First-principles data

[DFT (LDA)] CoIn2Na3O6(010) [C2/m], film 9.4 angstroms in thickness: valence band maximum below the vacuum level = 4.05 eV
[DFT-PBEsol] cubic lead(II) fluoride, point defect O(F), substitution level 1/16: calculated maximum gap around the Fermi energy = 3.610 eV, calculated HOMO-LUMO gap = 0.000 eV; vs expt.: undoped PbF2 (cubic, Fm-3m): band gap 5.0 eV
[DFT-PBEsol] Zr3Si3N8 [R3]: ⟨ε∞⟩ = 7.198, static refractive index n(0) averaged over directions = 2.683, refractive index difference ne − no = -0.052
[DFT-PBE] barium orthotitanate (Ba2TiO4) [I4/mmm], point defect V(Ti)×, 35-atom host supercell, chemical potentials taken from the elemental phases: formation enthalpy = 13.33 eV
[DFT-PBE] TeSe(100) [C2], film 5.6 angstroms in thickness (remark: doubtful: the gap is so narrow that the bands may be crossed or inverted): calculated Eg (direct) = 0.438 eV; vs expt.: bulk Se0.5Te0.5 (alloy, P3121): optical gap 0.75 eV (approximate, nominal composition, optical absorption)
[DFT-PBE] Rh3Te2(100) [Cmcm], film 7.4 angstroms in thickness: work function φ = 4.46 eV
[RPBE] Al2GaIn2As5 [Cm], point defect Ga(In)× (site 2 of 2), 30-atom host supercell, chemical potentials taken from the elemental phases (remark: doubtful: it includes the strain energy of another functional's geometry): formation enthalpy = -0.66 eV
[MACE-MPA-0 (machine-learned potential)] Pd5Co2Fe [Pm]: E_f = 0.00 eV atom⁻¹
[DFT-r2SCAN] InSc4N5(110) [I4/mmm], film 6.8 angstroms in thickness: valence band maximum below the vacuum level = 3.94 eV
[DFT-r2SCAN] SnSi3C2Ge2 [P3m1], point defect Ge(Sn)×, 32-atom host supercell, chemical potentials taken from the elemental phases (remark: doubtful: it includes the strain energy of another functional's geometry): formation enthalpy = -0.10 eV
[TPSS] NbVN2 [Pmm2], Sb substituting for Nb, 25% Sb (remark: doubtful: the average over energy may be far from the value at the Fermi level itself, and can even change the other way): electronic DOS in a window of about ±0.4 eV centered on the Fermi energy = 0.226 states/eV per atom
[optB88-vdW] NaGa4, (100) film, about 8 Å thick, with Al for the outermost Ga: work function φ = 3.97 eV
[r2SCAN+rVV10] Ca2SrMgSi2 [P21/c], La substituting for Ca (8-fold site), 1 in 8 (remark: doubtful: the moment doesn't fit the electron count, so bands are partly filled on this k-mesh): total spin moment per cell = 0.801 Bohr magnetons, max. atomic spin moment ms = 0.081 Bohr magnetons
[AM05] GaAlIn4As4Sb2 [C2] (remark: doubtful: it includes the strain energy of another functional's geometry): E_f = -0.17 eV atom⁻¹
[DFT-r2SCAN] NbTaTi2Si8 [Pm]: E_f = -0.43 eV atom⁻¹
[DFT-PBEsol] CoFe [R-3m], (10-10) surface, 5.7 Å film: work function φ = 4.63 eV